1. Ni2Co5Ru3 in Amm2: GGA-PBEsol electronic density of states near the Fermi level (within about 0.4 eV) 1.412 states/eV per atom, spin polarization around the Fermi energy -18.36 %, largest atomic spin magnetic moment 1.512 Bohr magnetons, mixing energy relative to NiRu4 and NiCo4 in the I4/mmm structure 59.14 meV/atom
2. ordered Sn0.375Ge0.625 in Pmm2, Bi_Sn (site 1 of 3), 1 in 12: r²SCAN lattice constant a 4.294 Å, lattice parameter b 8.522 Å, c-axis length 6.056 Å, mean dopant–neighbour distance over the 4 closest atoms 2.763 Å, ΔV_atom/V_atom 1.567 %